Calculated properties

bixbyite In<sub>2</sub>O<sub>3</sub>, Ge substituting for In paired with C substituting for O (Ge<sub>In</sub>–C<sub>O</sub>) | HSE (remark: at or just beyond a band edge in HSE06) | (3+/0) defect level above the top of the valence band 2.71 eV | (3+/0) defect level below the bottom of the conduction band -0.11 eV
alpha-quartz SiO2 (space group P3221), S on O's site next to Zr on Si's site | HSE (remark: the host may rearrange around S_O–Zr_Si(+2)) | (2+/+) defect level above the top of the valence band 1.45 eV | (2+/+) defect level below the bottom of the conduction band 6.33 eV
rock-salt MgO, F substituting for O paired with B substituting for Mg (F<sub>O</sub>–B<sub>Mg</sub>) | HSE (remark: B_Mg–F_O(-2) can rearrange into a lower defect; B_Mg–F_O can rearrange into a lower defect; at or just beyond a band edge in HSE06) | (−/2−) defect level above the top of the valence band 6.60 eV | (−/2−) defect level below the bottom of the conduction band -0.06 eV
C4H4BrN2NaO3 (space group C2/c), Cl on O's site, site 8f at 0.15 0.36 0.86 | HSE | (+/0) defect level above the top of the valence band 1.87 eV | (+/0) defect level below the bottom of the conduction band 2.60 eV | (0/−) defect level above the top of the valence band 4.05 eV | (0/−) defect level below the bottom of the conduction band 0.42 eV
CsNaTe (space group P4/nmm), Te vacancy | HSE (remark: further charges may be stable) | (2+/+) defect level above the top of the valence band 1.14 eV | (2+/+) defect level below the bottom of the conduction band 1.75 eV | (+/0) defect level above the top of the valence band 2.09 eV | (+/0) defect level below the bottom of the conduction band 0.81 eV
diamond cubic Si (space group Fd-3m, No. 227), Se at a substitutional site paired with Ga at a substitutional site (Se<sub>Si</sub>–Ga<sub>Si</sub>) | r²SCAN (remark: at or just beyond a band edge in HSE06) | (0/−) defect level above the top of the valence band 0.90 eV
ZnCdMg<sub>2</sub>Se<sub>4</sub> (space group I-42m, No. 121), N substituting for Se (N<sub>Se</sub>) | HSE | (+/−) defect level above the top of the valence band 0.60 eV | (+/−) defect level below the bottom of the conduction band 2.12 eV
GaY<sub>3</sub>S<sub>6</sub> (space group Cmc2<sub>1</sub>, No. 36), Mg substituting for Y (Mg<sub>Y</sub>), site 8b at 0.18 0.4 0.09 | r2SCAN with HSE06 band edges | (+/−) defect level above the top of the valence band 1.04 eV | (+/−) defect level below the bottom of the conduction band 2.06 eV